Simulation summary

With HSEsol, we obtain for Ta2Mo [C2/m] a density of electronic states g(E) within roughly 0.2 eV on either side of the Fermi level of 0.705 states/eV per atom.